Q: What does DFT (r2SCAN) give for Y2ScIrGa3Sn2 in Amm2?
A: The density is 7.556 g/cm³, the mean distance to the nearest neighbour is 2.747 Å, the lattice constant a is 4.250 Å, the lattice constant b is 12.20 Å, the lattice constant c is 7.302 Å and the mean distance from Sn to its 9 nearest neighbours is 3.009 Å.

Task: estimate the DFT (LDA) result for antimony on the tin site in Rh7Sn in Fm-3m, no. 225 (substitution level 1/4).
Answer: density of states within about 0.4 eV of the Fermi level 1.120 states/eV per atom

Task: estimate the DFT (PBEsol) result for KFeAs in P4/nmm, no. 129.
Answer: formation energy -0.25 eV/atom

Task: estimate the DFT (PBEsol) result for Ag2FeSnSe4 in Pmn21 (remark: not the ground state).
Answer: volume 25.3 Å³/atom

Task: estimate the DFT (PBEsol) result for Au3In5Sb(010) surface in Imm2, no. 44 (20.9 Å thick layer).
Answer: surface energy 0.69 J/m2

Task: estimate the r²SCAN+D3(BJ) result for indium on the tungsten site in WMo3Se7Te in P3m1, no. 156 (substitution level 1/4).
Answer: substitution energy 4.12 eV

Task: estimate the WC result for Tl2Se5(110) surface in C2/m, no. 12 (12.3 Å thick layer).
Answer: ionization energy 4.21 eV

Task: estimate the DFT (r2SCAN) result for LiSnBr3(11-20) surface in R3c, no. 161 (14.4 Å thick layer).
Answer: ionization energy 6.54 eV

Q: What does hybrid DFT (HSE06) give for Sc4CoCu3(110) surface in P4/mmm, no. 123 (8.9 Å thick layer)?
A: The spin polarisation near the Fermi level is -1.21 % and the largest spin moment on one atom is 1.613 μB.

Task: estimate the DFT (PBEsol) result for the (100) surface of NaAg2Cl3 in I4/mmm (3.9 Å film).
Answer: surface energy 0.29 J/m2

Task: estimate the DFT (LDA) result for the neutral nitrogen interstitial in Co2AlGe2 in P-3m1, no. 164 (30-site supercell, all Δμ = 0 relative to the elemental phases) (remark: doubtful: it includes the strain energy of another functional's geometry).
Answer: formation energy 0.71 eV

Q: What does hybrid DFT (HSE06) give for MgAg2AsS4 in I-4, no. 82?
A: The density of states within about 0.4 eV of the Fermi level is 0.293 states/eV per atom.

Task: estimate the HISS result for an atomically thin sheet of Bi2PoSe2 in R3m, no. 160 (2 layers thick) (remark: doubtful).
Answer: electron affinity 5.95 eV

Q: What does PET-OMAD-S (machine-learned potential) give for Ba2SnBi2(100) surface in P4/mbm, no. 127 (16.8 Å thick layer) (remark: doubtful: the cells may differ in a second way, such as a distortion that only some of them made, so their differences needn't come from the stated change)?
A: The surface energy is 0.34 J/m2.

Task: estimate the WC result for the (100) surface of RhGeO4 in Cmmm (12.6 Å film).
Answer: calculated band gap 0.00 eV

Q: What does PBEsol+U give for TiMn2O6(10-10) surface in P-31m, no. 162 (12.4 Å thick layer) (remark: not the ground state; doubtful: it includes the strain energy of another functional's geometry)?
A: The surface energy is 2.25 J/m2.

Q: What does OFR2 give for C15 TaV2?
A: The density of states within about 0.4 eV of the Fermi level is 1.383 states/eV per atom.

Task: estimate the DFT (r2SCAN) result for Rb2PoBr6(111) surface in Fm-3m, no. 225 (6.2 Å thick layer).
Answer: surface energy 0.06 J/m2

Task: estimate the DFT (PBEsol) result for a neutral niobium-site vacancy (site 1 of 4) in Zr3Nb4N7 in Cm, no. 8 (42-site supercell, all Δμ = 0 relative to the elemental phases).
Answer: formation energy 1.20 eV

Q: What does hybrid DFT (HSE06) give for Nb4Mo8Ir3Rh in Cm, no. 8 (remark: doubtful: it includes the strain energy of another functional's geometry)?
A: The formation energy is -0.20 eV/atom.

Task: estimate the DFT (r2SCAN) result for the (11-20) surface of LaAg2Zn in R-3m (9.1 Å film).
Answer: work function 3.63 eV

Task: estimate the HLE16 result for Rb2SrZn2Se4 in C2/m, no. 12 (remark: doubtful).
Answer: hole mass (harmonic mean over directions) 1.227 m_e

Task: estimate the MS-B86bl result for Co4Cu(10-11) surface in R-3m, no. 166 (8.5 Å thick layer) (remark: doubtful: it includes the strain energy of another functional's geometry).
Answer: surface energy 2.38 J/m2

Task: estimate the r²SCAN+D3(BJ)-ATM result for InAl3As2Sb2(11-20) surface in R3m, no. 160 (10.6 Å thick layer).
Answer: surface energy 0.73 J/m2